Calculated properties

With SOGGA, we obtain for a neutral vacancy on the Sb sublattice (site 2 of 3) in trigonal B6P2AsSb3 (space group P3m1, No. 156) (48-atom simulation cell, with respect to the elemental phases) (remark: doubtful: it includes the strain energy of another functional's geometry) a formation energy E_f of 4.7 eV.
With AM05, we obtain for a neutral P vacancy (site 5 of 6) in Al7P6As (space group R3m) (56-atom cell, from the pure elements) (remark: doubtful: it includes the strain energy of another functional's geometry) a formation energy E_f of 3.9 eV.
With DFT-HSE06, we obtain for a neutral vacancy on the Zn sublattice (next to 1 S, 1 Se and 2 Te) in orthorhombic Zn8SSeTe6 (space group Pmm2, No. 25) (32-atom simulation cell, with respect to the elemental phases) (remark: doubtful: it includes the strain energy of another functional's geometry) a formation energy E_f of 3.3 eV.
Calculations on neutral antisite vanadium on the Sn sublattice (10-fold site) in monoclinic Sn4V6Zr (space group C2/m, No. 12) (33-atom simulation cell, with respect to the elemental phases) with DFT-HSE06 (remark: doubtful: it includes the strain energy of another functional's geometry) yield a formation energy E_f of 2.0 eV.
Calculations on a neutral Au-on-Si antisite in YAuSi (space group P63/mmc) (24-atom cell, from the pure elements) with OFR2 (remark: doubtful: it includes the strain energy of another functional's geometry) yield a formation energy E_f of 0.8 eV.
With DFT-r2SCAN, we obtain for a neutral vacancy on the Mo sublattice (next to 8 Mo) in cubic Mo5V3 (space group Im-3m, No. 229) (32-atom simulation cell, Mo-rich chemical potentials) (remark: doubtful: the cell, or its vacuum, may be too small for this result) a formation energy E_f of 3.8 eV.
With r2SCAN+rVV10, we obtain for a neutral vacancy on the O sublattice (site 5 of 8) in triclinic Sn5Cd4GeO16 (space group P-1, No. 2) (26-atom simulation cell, with respect to the elemental phases) (remark: doubtful: it includes the strain energy of another functional's geometry) a formation energy E_f of 3.2 eV.
With r2SCAN+SOC, we obtain for a neutral vacancy on the Zn sublattice (site 1 of 2) in hexagonal Zn3Pd5Sr4 (space group P-6m2, No. 187) (36-atom simulation cell, with respect to the elemental phases) (remark: doubtful: it includes the strain energy of another functional's geometry) a formation energy E_f of 1.0 eV.
Calculations on neutral antisite P on the As sublattice in a sheet of AsP5 (30-atom simulation cell, As-rich chemical potentials) with LAK (remark: doubtful: it includes the strain energy of another functional's geometry) yield a formation energy E_f of -0.3 eV.
With DFT-r2SCAN, we obtain for the neutral Cd self-interstitial in monoclinic Cd3AgPS6 (space group Cc, No. 9) (44-atom simulation cell, with respect to the elemental phases) a formation energy E_f of 1.0 eV.
Calculations on a neutral interstitial H atom in tetragonal Zn2Cu3Ta (space group P4/mmm, No. 123) (24-atom simulation cell, with respect to the elemental phases) with DFT (LDA) (remark: doubtful: it includes the strain energy of another functional's geometry) yield a formation energy E_f of -0.5 eV.
With DFT-HSE06, we obtain for a neutral Sn vacancy in Ca2La3Sn3 (space group P63/mcm) (32-atom cell, from the pure elements) (remark: doubtful: it includes the strain energy of another functional's geometry) a formation energy E_f of 2.9 eV.
Calculations on a neutral Co vacancy in Co3Si (space group Pm-3m) (32-atom cell, Co-rich) with DFT-r2SCAN yield a formation energy E_f of 0.9 eV.
Calculations on neutral antisite Mg on the Cd sublattice in monoclinic ZnCdMgS3 (space group Cm, No. 8) (36-atom simulation cell, with respect to the elemental phases) with PET-OMat-S (machine-learned potential) yield a formation energy E_f of -1.5 eV.
Calculations on a neutral vacancy on the Zn sublattice (site 2 of 6) in rhombohedral Zn6MgSe5Te2 (space group R3m, No. 160) (42-atom simulation cell, with respect to the elemental phases) with DFT-HSE06 (remark: doubtful: it includes the strain energy of another functional's geometry) yield a formation energy E_f of 2.5 eV.
With DFT-HSE06, we obtain for a neutral vacancy on the Cl sublattice in a sheet of AlOCl (24-atom simulation cell, with respect to the elemental phases) (remark: doubtful: it includes the strain energy of another functional's geometry) a formation energy E_f of 3.8 eV.